DFT results

Er(OH)2Cl in P21/m, (10-1) surface, ending in Cl (out of OCl) over Er, O (out of OCl) and H, from the bulk band edges by HSE06 hybrid DFT (remark: 4f levels left out) → valence band maximum below the vacuum level 9.51 eV
BaCe2FeS5 in I4/mcm, (213) surface, ending in S over BaFeS and CeS, from the bulk band edges by r2SCAN meta-GGA → valence band maximum below the vacuum level 3.99 eV
monoclinic fergusonite LuNbO₄ (0 1 0), terminated by 2 O, with Lu beneath, from the bulk band edges by HSE06 hybrid DFT → valence band maximum below the vacuum level 8.60 eV
Mg₅Ni₃O₈ (01-12) in R-3m, rhombohedral, Mg₃NiO₄-terminated, with Mg₂Ni₂O₄ beneath, from the bulk band edges by r²SCAN+U → valence band maximum below the vacuum level 4.99 eV
hexagonal K₂GeF₆ (11-20) in P6₃mc, hexagonal, terminated by 2 F, with K₂GeF₂ beneath, from the bulk band edges by HSE06 hybrid DFT → valence band maximum below the vacuum level 10.47 eV
SnV₄S₈ (1 1 0) in F-43m, cubic, terminated by S (out of VS), with a half-occupied layer of S, V (out of VS), SnV₂S₄, VS, 2 S, VS and SnV₂S₄ beneath, from the bulk band edges by HSE06 hybrid DFT → valence band maximum below the vacuum level 6.04 eV
Zn2Te3O8 in C2/c, (201) surface, ending in Te over O, O, 2 O and Zn, from the bulk band edges by r2SCAN meta-GGA → valence band maximum below the vacuum level 6.36 eV
Ag₂CuPS₄ (1 1 2) in I-4, tetragonal, S-terminated, with Ag₂CuP beneath, from the bulk band edges by HSE06 hybrid DFT → valence band maximum below the vacuum level 6.62 eV
Ba₂UO₂(PO₄)₂ (1 1 1) in P-1, triclinic, terminated by 2 O, with 4 O beneath, from the bulk band edges by HSE06 hybrid DFT → valence band maximum below the vacuum level 8.00 eV
brannerite-type CuV2O6 in C2/m, (111) surface, ending in O over 2 O, from the bulk band edges by r2SCAN meta-GGA → valence band maximum below the vacuum level 7.48 eV
Mg2CdO3 in Cc, (010) surface, ending in MgCdO over O, from the bulk band edges by HSE06 hybrid DFT → valence band maximum below the vacuum level 6.57 eV
K₃O(NO₂) in I4cm, tetragonal, (3 1 0) surface, O-terminated, with K, O and 2 N beneath, from the bulk band edges by r2SCAN meta-GGA → valence band maximum below the vacuum level 2.51 eV
CoBr₂ (0001) in P-3m1, trigonal, Br-terminated, with Co beneath, from the bulk band edges by HSE06 hybrid DFT → valence band maximum below the vacuum level 7.47 eV
MgCrO4 in Cmcm, (011) surface, ending in 4 O over Cr, from the bulk band edges by r2SCAN meta-GGA → valence band maximum below the vacuum level 8.45 eV
Ge₄As₂Te₇ (0001) in R-3m, rhombohedral, Te-terminated, with As beneath, from the bulk band edges by r²SCAN+rVV10 → valence band maximum below the vacuum level 4.32 eV
Pb₃SI₃Br (1 0 -1) in P2₁/m, monoclinic, terminated by I (out of PbIBr), with PbBr (out of PbIBr) and Pb beneath, from the bulk band edges by r²SCAN+rVV10 → valence band maximum below the vacuum level 6.20 eV
skutterudite Co₂Ge₃S₃ (10-11), Ge₂S₂-terminated, with GeS₂ beneath, from the bulk band edges by r2SCAN meta-GGA → valence band maximum below the vacuum level 4.96 eV
marcasite-type FeSe₂ (1 0 1) in Pnnm, orthorhombic, Se-terminated, with Fe beneath, from the bulk band edges by r2SCAN meta-GGA → valence band maximum below the vacuum level 4.97 eV
B1 MgSe (2 1 0), MgSe-terminated, with MgSe beneath, from the bulk band edges by HSE06 hybrid DFT → valence band maximum below the vacuum level 5.75 eV
SrIrO₄ (0 1 0) in C2/c, monoclinic, SrO₂-terminated, with Ir beneath, from the bulk band edges by HSE06 hybrid DFT → valence band maximum below the vacuum level 5.14 eV
SrY₂RhO₆ (0 0 1) in P2₁/c, monoclinic, YO-terminated, with YO beneath, from the bulk band edges by HSE06 hybrid DFT → valence band maximum below the vacuum level 5.52 eV
Sr₂GaNbO₆ (0 0 1) in I4/m, tetragonal, Sr₂O₂-terminated, with GaNbO₄ beneath, from the bulk band edges by HSE06 hybrid DFT → valence band maximum below the vacuum level 4.95 eV
Bi₃AlO₆ (1 1 0) in Cmc2₁, orthorhombic, O-terminated, with Bi, O and Al beneath, from the bulk band edges by r2SCAN meta-GGA → valence band maximum below the vacuum level 5.75 eV
CoGa₂Se₄ (0 0 1) in I-4, tetragonal, terminated by a half-occupied layer of Ga, with 2 Se beneath, from the bulk band edges by HSE06 hybrid DFT → valence band maximum below the vacuum level 6.37 eV